First-principles data

Task: estimate the HISS result for chalcopyrite copper aluminum ditelluride.
Answer: calculated widest gap near the Fermi level 2.667 eV and calculated gap between filled and empty levels 2.667 eV
Experiment gives it a band gap of 2.06 eV (chalcopyrite, 300 K).